DFT results

Task: estimate the PET-MAD-S 1.6 (machine-learned potential) result for Hg substituting for Zn in Au2ZnAt4 [P-42m] (1 in 4) (remark: doubtful: it relaxed to a cell whose proportions differ from the given one's by over 8%).
Answer: substitution energy 0.75 eV

Task: estimate the GGA-PBEsol result for Zr incorporated on the Ti sublattice (Zr(Ti)) in rhombohedral TiTaCo3Cu [R3m, rhombohedral] (1 of 4 replaced).
Answer: substitution energy 0.02 eV

Q: What does r²SCAN give for As incorporated on the P sublattice (As(P)) in trigonal TaCo2P2 [P-3m1, trigonal] (1 of 12 replaced)?
A: The substitution energy is 1.30 eV.

Q: What does HSE give for Zn substituting for In (site 1 of 2) in In2AlAs3 [P63mc] (1 in 16) (remark: doubtful: it includes the strain energy of another functional's geometry)?
A: The substitution energy is 0.74 eV.

Task: estimate the GGA-PBEsol result for Hf incorporated on the Sc sublattice (Hf(Sc)) in tetragonal Sc4RuIr3 [I4/mmm, tetragonal] (1 of 16 replaced).
Answer: substitution energy -0.28 eV

Q: What does r²SCAN give for Hf incorporated on the Nb sublattice (Hf(Nb)) (next to 4 Mo and 4 Rh) in orthorhombic Nb4Mo3Rh [Pmmm, orthorhombic] (1 of 16 replaced)?
A: The substitution energy is -0.51 eV.

Task: estimate the PET-MAD-S 1.6 (machine-learned potential) result for Cd substituting for In (next to 2 As and 2 Sb) in In3Al3As4Sb2 [P2] (1 in 6).
Answer: substitution energy 0.52 eV

Task: estimate the PET-MAD-S 1.6 (machine-learned potential) result for Ge substituting for Si (site 2 of 3) in Y2Ir3AuSi4 [C222] (1 in 12).
Answer: substitution energy 0.62 eV